Calculated properties

Calculations on the 11 O atoms (those within 4 Å of the defect) at interstitial H (charge -1; as H on metal; nearest metals In at 1.8 Å, In at 2.7 Å, Zn at 2.9 Å, In at 2.9 Å and Zn at 3.5 Å) in amorphous In-Zn mixed oxide with a molar In-to-Zn ratio of 1:1 with r2SCAN (remark: not checked against measurements; a learned potential made the glass; the structure isn't a minimum in HSE06; usually not the lowest form at this charge; without the cell's charged background, about 0.2 eV higher per unit of positive charge) yield an initial-state contribution to the mean oxygen 1s binding-energy shift from the same atoms in the absence of the defect of -0.15 eV.
With r2SCAN, we obtain for the 11 O atoms (those within 4 Å of the defect) at an O vacancy (charge 0; the missing O was bonded to 3 Ga; nearest metals Ga at 1.5 Å, Ga at 1.6 Å, Ga at 2.1 Å, Ga at 3.3 Å and Ga at 3.4 Å) in amorphous In-Ga mixed oxide with a molar In-to-Ga ratio of 1:5 (remark: not checked against measurements; a learned potential made the glass) an initial-state contribution to the mean oxygen 1s binding-energy shift from the same atoms in the absence of the defect of -0.05 eV.
Calculations on the 14 O atoms (those within 4 Å of the defect) at an O vacancy holding one H (charge +1; as H on metal; the missing O was bonded to 3 In; nearest metals In at 2.2 Å, In at 2.5 Å, In at 2.6 Å, In at 2.8 Å and Ga at 3.0 Å) in amorphous In-Ga mixed oxide with a molar In-to-Ga ratio of 3:1 with r2SCAN (remark: not checked against measurements; a learned potential made the glass; without the cell's charged background, about 0.2 eV higher per unit of positive charge) yield an initial-state contribution to the mean oxygen 1s binding-energy shift from the same atoms in the absence of the defect of 0.05 eV.
Calculations on the 10 non-hydroxyl O atoms (those within 4 Å of the defect) at interstitial H (charge -1; as a hydroxyl; nearest metals Ga at 2.4 Å, Ga at 2.4 Å, In at 3.0 Å, In at 3.0 Å and Zn at 3.3 Å) in amorphous In-Ga-Zn oxide (In:Ga:Zn = 3:1:1) with r2SCAN (remark: not checked against measurements; a learned potential made the glass; metals trap two of the electrons, and in HSE06 such forms are almost never as stable as charge +1; includes a lasting rearrangement of the glass; without the cell's charged background, about 0.2 eV higher per unit of positive charge) yield an initial-state contribution to the mean oxygen 1s binding-energy shift from the same atoms in the absence of the defect of -0.05 eV.
Calculations on the 14 O atoms (those within 4 Å of the defect) at an O vacancy (charge 0; the missing O was bonded to 4 Ga; nearest metals Ga at 2.0 Å, Ga at 2.1 Å, Ga at 2.3 Å, Ga at 2.3 Å and Ga at 3.1 Å) in Ga2O3 with an amorphous structure with r2SCAN (remark: not checked against measurements; a learned potential made the glass) yield an initial-state contribution to the mean oxygen 1s binding-energy shift from the same atoms in the absence of the defect of 0.04 eV.
With r2SCAN, we obtain for the 12 O atoms (those within 4 Å of the defect) at an O vacancy (charge 0; the missing O was bonded to 1 In and 3 Zn; nearest metals Zn at 1.5 Å, Zn at 1.7 Å, Zn at 1.8 Å, In at 2.8 Å and In at 2.9 Å) in amorphous In-Zn mixed oxide with a molar In-to-Zn ratio of 1:2 (remark: not checked against measurements; a learned potential made the glass) an initial-state contribution to the mean oxygen 1s binding-energy shift from the same atoms in the absence of the defect of -0.01 eV.
Calculations on the 11 O atoms (those within 4 Å of the defect) at an O vacancy (charge 0; the missing O was bonded to 2 Ga and 1 Zn; nearest metals Ga at 1.4 Å, Ga at 1.5 Å, Zn at 2.1 Å, Zn at 3.1 Å and Ga at 3.1 Å) in amorphous Ga-Zn mixed oxide with a molar Ga-to-Zn ratio of 2:1 with r2SCAN (remark: not checked against measurements; a learned potential made the glass) yield an initial-state contribution to the mean oxygen 1s binding-energy shift from the same atoms in the absence of the defect of -0.03 eV.
Calculations on the model's 12 O atoms bonded to three Ti and two Hf in the amorphous HfO2 in a stack of TiN(111)/a-HfO2/TiN(111) stack with 5.2 extra O atoms per nm² with PBEsol on r2SCAN geometries (remark: atoms' shifts narrowly missed their lab check; one small model of the interface; the stack has a lower, rebuilt form; the shift's zero is unsure by a few tenths of an eV) yield an average O 1s binding energy shift without final-state screening, with zero at the mean line in amorphous HfO2 at a distance of 3 to 5.5 Å from the metal of 0.43 eV, a minimum initial-state O 1s core-level shift relative to the mean line in amorphous HfO2 3 to 5.5 Å from the metal of 0.01 eV and a highest O 1s binding energy shift in the initial-state approximation, relative to the average binding energy in amorphous HfO2 at 3–5.5 Å from the metal of 0.73 eV.
Calculations on the 12 O atoms (those within 4 Å of the defect) at interstitial H (charge -1; as H on metal; nearest metals Zn at 1.6 Å, Ga at 2.2 Å, Ga at 2.6 Å, Ga at 3.0 Å and Zn at 3.1 Å) in amorphous In-Ga-Zn oxide (In:Ga:Zn = 1:1:4) with r2SCAN (remark: not checked against measurements; a learned potential made the glass; usually not the lowest form at this charge; includes a lasting rearrangement of the glass; without the cell's charged background, about 0.2 eV higher per unit of positive charge) yield an initial-state contribution to the mean oxygen 1s binding-energy shift from the same atoms in the absence of the defect of -0.17 eV.
With r2SCAN, we obtain for the 13 O atoms (those within 4 Å of the defect) at an O vacancy (charge 0; the missing O was bonded to 1 Ga and 2 Zn; nearest metals Ga at 1.4 Å, Zn at 1.5 Å, Zn at 1.8 Å, Ga at 3.3 Å and Ga at 3.4 Å) in amorphous Ga-Zn mixed oxide with a molar Ga-to-Zn ratio of 1:1 (remark: not checked against measurements; a learned potential made the glass) an initial-state contribution to the mean oxygen 1s binding-energy shift from the same atoms in the absence of the defect of -0.05 eV.
With r2SCAN, we obtain for the 17 O atoms (those within 4 Å of the defect) at an O vacancy holding two H (charge 0; as two H on metals; the missing O was bonded to 3 In; nearest metals In at 2.0 Å, In at 2.3 Å, In at 2.5 Å, Zn at 2.9 Å and In at 3.4 Å) in amorphous In-Zn mixed oxide with a molar In-to-Zn ratio of 5:1 (remark: not checked against measurements; a learned potential made the glass) an initial-state contribution to the mean oxygen 1s binding-energy shift from the same atoms in the absence of the defect of -0.07 eV.
Calculations on the 13 non-hydroxyl O atoms (those within 4 Å of the defect) at interstitial H (charge -1; as a hydroxyl; nearest metals Zn at 2.6 Å, Zn at 2.6 Å, In at 2.6 Å, In at 2.6 Å and Ga at 2.7 Å) in amorphous In-Ga-Zn oxide (In:Ga:Zn = 5:1:3) with r2SCAN (remark: not checked against measurements; a learned potential made the glass; metals trap two of the electrons, and in HSE06 such forms are almost never as stable as charge +1; includes a lasting rearrangement of the glass; without the cell's charged background, about 0.2 eV higher per unit of positive charge) yield an initial-state contribution to the mean oxygen 1s binding-energy shift from the same atoms in the absence of the defect of -0.09 eV.
With r2SCAN, we obtain for the 11 O atoms (those within 4 Å of the defect) at an O vacancy (charge +2; the missing O was bonded to 3 Ga; nearest metals Ga at 1.9 Å, Ga at 2.8 Å, Ga at 2.9 Å, Ga at 3.1 Å and Ga at 3.6 Å) in amorphous Ga-Zn mixed oxide with a molar Ga-to-Zn ratio of 5:1 (remark: not checked against measurements; a learned potential made the glass; includes a lasting rearrangement of the glass; without the cell's charged background, about 0.2 eV higher per unit of positive charge) an initial-state contribution to the mean oxygen 1s binding-energy shift from the same atoms in the absence of the defect of 0.12 eV.
With r2SCAN, we obtain for the 12 O atoms (those within 4 Å of the defect) at an O vacancy (charge +2; the missing O was bonded to 1 Ga and 3 Zn; nearest metals Zn at 2.2 Å, Ga at 2.2 Å, Zn at 2.2 Å, Zn at 2.6 Å and Ga at 3.2 Å) in amorphous indium gallium zinc oxide with an atomic ratio of In:Ga:Zn = 2:1:3 (remark: not checked against measurements; a learned potential made the glass; includes a lasting rearrangement of the glass; without the cell's charged background, about 0.2 eV higher per unit of positive charge) an initial-state contribution to the mean oxygen 1s binding-energy shift from the same atoms in the absence of the defect of 0.19 eV.
Calculations on the 12 O atoms (those within 4 Å of the defect) at interstitial H (charge -1; as H on metal; nearest metals Zn at 1.7 Å, Zn at 1.7 Å, Ga at 2.9 Å, Zn at 3.2 Å and Zn at 3.2 Å) in amorphous Ga-Zn oxide (Ga:Zn = 1:5) with r2SCAN (remark: not checked against measurements; a learned potential made the glass; usually not the lowest form at this charge; without the cell's charged background, about 0.2 eV higher per unit of positive charge) yield an initial-state contribution to the mean oxygen 1s binding-energy shift from the same atoms in the absence of the defect of -0.30 eV.
Calculations on the 12 non-hydroxyl O atoms (those within 4 Å of the defect) at interstitial H (charge -1; as a hydroxyl; nearest metals Zn at 2.5 Å, Zn at 2.6 Å, In at 2.7 Å, In at 2.8 Å and In at 3.1 Å) in amorphous In-Ga-Zn oxide (In:Ga:Zn = 1:3:6) with r2SCAN (remark: not checked against measurements; a learned potential made the glass; metals trap two of the electrons, and in HSE06 such forms are almost never as stable as charge +1; without the cell's charged background, about 0.2 eV higher per unit of positive charge) yield an initial-state contribution to the mean oxygen 1s binding-energy shift from the same atoms in the absence of the defect of 0.12 eV.